Computed values

Crystal; Functional; Triplet-state energy [eV]
hBN:C [C_B at (0,-1), (0,0), (1,0) + C_N at (-1,-2), (0,-1), (0,-2)]; ΔSCF with r2SCAN; 1.27